| Compound | Symmetry | Method | Vertical energy spacing from the valence band edge to the next band below [eV] | Minimum interband spacing to the next-higher band over near-edge electron states [eV] | Minimum VB1–VB2 splitting over states near the VBM [eV] | Absolute CBM offset between spin channels [eV] | Splitting between the spin-up and spin-down valence band maxima [eV] | Mean in-plane effective mass of electrons me* [m0] |
|---|---|---|---|---|---|---|---|---|
| trigonal GaPBr | P-3m1, trigonal | r²SCAN+rVV10 | 0.00 | 1.01 | 0.00 | 0.00 | 0.00 | 0.16 |